Computed values

Ba₂CoN₂ (010) in C2/m, 11.2 Å slab by DFT (PBEsol) => theoretical electronic band gap 0.00 eV
Pt₈Pd in I4/mmm by PET-MAD-S 1.6 (machine-learned potential) => formation energy per atom -0.02 eV atom⁻¹
scheelite-type SrZnF₄ by r2SCAN meta-GGA => theoretical electronic band gap 5.89 eV
Zr₄MoIr₃ in I4/mmm by r2SCAN meta-GGA => D(E) averaged from about 0.4 eV below to about 0.4 eV above EF 0.442 states/eV per atom
K2NiF4-type K₂ZnF₄, substitutional O impurity at the F site (O(F)) (6-fold site), substitution level 1/20 by r2SCANh => theoretical E_LUMO − E_HOMO 2.528 eV, total spin magnetic moment of the cell 1 μB, maximum site-projected spin moment 0.846 μB
NbPd in P4/mmm by HSE06 hybrid DFT (remark: doubtful: it includes the strain energy of another functional's geometry) => formation energy per atom -0.37 eV atom⁻¹
FrInO₂ in I-42d by r2SCAN meta-GGA => volume 21.9 Å³ per atom
CoGeTe in Pbca, neutral Ge self-interstitial (Geᵢ), pure-element reservoirs, 24-atom supercell by r2SCAN+rVV10 => formation enthalpy 3.78 eV
InGa₇N₇As in Pm, neutral vacancy on the N sublattice (V(N)) (site 3 of 7), pure-element reservoirs, 32-atom supercell by HSE06 hybrid DFT (remark: doubtful: it includes the strain energy of another functional's geometry) => formation enthalpy 1.93 eV
Hf3ZrBi2As2 in P3m1, P substituting for As (next to 6 Hf), 1 in 8 by OFR2 (remark: doubtful: it includes the strain energy of another functional's geometry) => substitutional energy -0.76 eV
V₄Cr₃Ir in P4/mmm, substitutional Zr impurity at the vanadium site (Zr(V)), substitution level 1/16 by DFT-LDA (remark: doubtful: it includes the strain energy of another functional's geometry) => substitutional energy 1.17 eV
KTaO3 in Pm-3m, W substituting for K, 1 in 8 by RS-DDH (remark: doubtful: the moment doesn't fit the electron count, so bands are partly filled on this k-mesh) => theoretical largest energy gap near the Fermi level 2.310 eV, theoretical E_LUMO − E_HOMO 0.000 eV, total spin magnetic moment of the cell 3.75 μB, maximum site-projected spin moment 2.984 μB; vs experiment: undoped KTaO3 (perovskite, Pm-3m): band gap = 3.5 eV (approximate)
HfZrS2Te2 in Cm, sheet, 1 layer by r2SCAN+D3(BJ) => valence band maximum below the vacuum level 5.13 eV
La₃AuS₆ (110) in P-1, 7.1 Å slab by HISS+SOC (remark: doubtful: it includes the strain energy of another functional's geometry) => surface formation energy 0.58 J/m2
La₂Pd₄AuSb₃ in C222, substitutional Li impurity at the Pd site (Li(Pd)) (site 2 of 3), substitution level 1/12 by TM (remark: doubtful: it includes the strain energy of another functional's geometry) => substitutional energy 0.02 eV
Ta₃Ni₄ (100) in I4/mmm, 4.7 Å slab by DFT (PBEsol) => surface formation energy 3.20 J/m2
Hf₃Ti₂C₂N₃ (010) in Imm2, 8.9 Å slab by HSE06 hybrid DFT => theoretical electronic band gap 0.00 eV
Ti2Co2Pd in P4/mbm, (101) surface, 6.6 Å film by r2SCAN meta-GGA => surface formation energy 2.29 J/m2
ScV₂Ga₄ (101) in I4/mmm, 4.0 Å slab by r2SCAN meta-GGA => WF 4.70 eV
Sc₅SbP₃Se in Cm by PET-OMat-S (machine-learned potential) => transverse acoustic velocity vT in polycrystalline form 3.534 km/s, Debye characteristic temperature from elastic data 426.5 K
Sc6InS4 in P21/m, neutral Sc vacancy (3-fold site), 44-atom cell, from the pure elements by DFT (PBEsol) => formation enthalpy 1.94 eV
Zr₂V₃Ir in R-3m, substitutional Ta impurity at the vanadium site (Ta(V)), substitution level 1/12 by PET-OMat-S (machine-learned potential) => substitutional energy 0.22 eV
BaTiO₃ in Pm by DFT-LDA => theoretical largest energy gap near the Fermi level 1.738 eV, theoretical E_LUMO − E_HOMO 1.738 eV; vs experiment: BaTiO3 (tetragonal, P4mm): band gap = 3.26 eV (298 K)
TaAl (11-20) in P6₃/mmc, 8.7 Å slab by PET-MAD-S 1.6 (machine-learned potential) => surface formation energy 2.18 J/m2
Cu₈Sb in I4/mmm, neutral interstitial B (Bᵢ), 27-site supercell, μ_Cu at the Cu-rich limit by HSE06 hybrid DFT (remark: doubtful: it includes the strain energy of another functional's geometry) => formation enthalpy 2.08 eV
CuSn₂, film, in (001) orientation,, ≈12 Å thick, Sn → Al substitution at the outermost Sn sites by HSE12 (remark: doubtful) => D(E) averaged from about 0.2 eV below to about 0.2 eV above EF 0.390 states/eV per atom
Y3Pd3Ag2 in P63/mcm, (10-11) surface, 6.6 Å film by DFT (PBEsol) => surface formation energy 1.37 J/m2
ordered SrMg₀.₈Zn₀.₂ (101) in P4/mmm, 4.0 Å slab by r2SCAN meta-GGA => D(E) averaged from about 0.2 eV below to about 0.2 eV above EF 1.231 states/eV per atom
In₅Al₃As₂Sb₆ in Pm, substitutional Te impurity at the Sb site (Te(Sb)) (site 1 of 6), substitution level 1/12 by r2SCAN+D3(BJ) (remark: doubtful: it includes the strain energy of another functional's geometry) => substitutional energy 0.18 eV
Sr₅IrSnN₂ in P4/mmm, neutral Ir-on-Sn antisite (Ir(Sn)), pure-element reservoirs, 36-atom supercell by r2SCAN+D3(BJ) (remark: not the ground state) => formation enthalpy 3.40 eV
FeNi₂ in P-62m, substitutional Au impurity at the Fe site (Au(Fe)) (site 1 of 2), substitution level 1/9 by HISS (remark: doubtful: the cell isn't fully relaxed) => D(E) averaged from about 0.4 eV below to about 0.4 eV above EF 0.277 states/eV per atom, spin polarisation in the vicinity of the Fermi level -17.49 %, total spin magnetic moment of the cell 41.53 μB, maximum site-projected spin moment 3.427 μB
CsLiCdO₂ (010) in P-1, 5.6 Å slab by HSE06 hybrid DFT => theoretical electronic band gap 2.62 eV